amorphous InGaZnO4, Zn atom (bonded to 4 O; 3.15 Å from the defect) at interstitial H (charge -1; as H on metal; nearest metals Zn at 1.7 Å, Zn at 1.8 Å, Ga at 3.0 Å, Ga at 3.0 Å and Zn at 3.2 Å) by DFT (r2SCAN) (remark: such values missed their lab check; a learned potential made the glass; usually not the lowest form at this charge) => ⁶⁷Zn C_Q 15.7 MHz, asymmetry parameter of the nuclear quadrupole interaction 0.51
methylated amorphous SiO2 (a model of SiOCH), with 2.8 Si-CH3 and 1.4 OH per nm², Mo(C6H6)2 adsorbed, 1.45 nm² cell, gas at 10 Pa by transition-state theory on rev-vdW-DF2//r2SCAN+rVV10 (remark: not checked against measurements; a structure isn't fully relaxed; one patch of a glass that a learned potential made; the slab may have a lower form) => log10 of the equilibrium fractional coverage by the intact molecule at 250 °C, ignoring reactions -7.3